## half-monolayer (2×1) phase of O in triply coordinated sites on W(110), surface W atom (bonded to O and 10 W, and to N of the adsorbate; 1.1 Å below the adsorbate-free surface's top heavy atom; one of 2 alike) beside the adsorbed product of the step N2H4 → NHNH2* + H* (N2H4 dissociates at a bond to H), θ = 0.88 nm⁻²
r²SCAN on r²SCAN+rVV10 geometries results
remark: the product may have lower forms
Bader charge on W in the ground state: 0.53 e
Bader charge of W with the core hole (hole charge included): -0.02 e